Calculated properties

Crystal  System  Method  Remark  Average N–host bond length for N in the second atomic layer [Å]
H/Si(001)-(2×1) with ε∥ = −1.5%  neutral N atom on Si's site, surface supercell of 2.29 nm²  r2SCAN+rVV10  includes a rearrangement of the surface; the dopant has lost some of that site's bonds  1.80